Computed values

CeIrAl4Ga2 (P4/mmm), at 3 GPa
functional: DFT-PBEsol
density of states within about 0.2 eV of the Fermi level: 0.843 states/eV per atom